DFT results

Crystal, System, Functional, Remark, Result
a-SiO2 slab with 4.1 surface OH per nm², "reaction O-H* + Ru(tmm)(CO)3 → O-Ru(CO)3(tmm·H)* (Ru(tmm)(CO)3 = tricarbonyl(trimethylenemethane)ruthenium) at a full inhibitor layer of (dimethylamino)dimethyl(octyl)silane (bound by SiMe2(nOct)(NMe2) + H* → SiC10H23* + C2H7N; 2.8 per nm²), at a gas pressure of 10 Pa, in a 1.45 nm² simulation cell", transition-state theory on ωB97M-V//r2SCAN+rVV10, "not checked against measurements; from a constrained structure, not a true saddle; one patch of a glass that a learned potential made; the slab has a lower form; with estimated vibrations", Arrhenius E_a of the reaction from the adsorbed state at 250 °C 3.82 eV; log10 of the rate constant from the adsorbed state in s⁻¹ at 250 °C -24.9; log10 of the reaction probability per surface collision at 250 °C -35.2
"Cu (111), bare", "reaction Ru(tmm)(CO)3 → Ru(tmm)(CO)2* + CO* (Ru(tmm)(CO)3 = tricarbonyl(trimethylenemethane)ruthenium) at a full inhibitor layer of 1,3-diisopropylimidazol-2-ylidene (bound by IiPr → IiPr*; 1.3 per nm²), at a gas pressure of 10 Pa, in a 1.48 nm² simulation cell", transition-state theory on optB88-vdW//r2SCAN+rVV10, "not checked against measurements; from a constrained structure, not a true saddle; the inhibitors move aside, over an unknown barrier; the top may be a constrained point on the way into the layer; with estimated vibrations", "Arrhenius E_a of the reaction from the adsorbed state at 250 °C 1.09 eV; log10 of the rate constant from the adsorbed state in s⁻¹ at 250 °C 1.5; lg(k_rev/s⁻¹), T = 250 °C 4.1; log10 of the forward turnover frequency in s⁻¹ at 250 °C, neglecting the reverse reaction -6.8"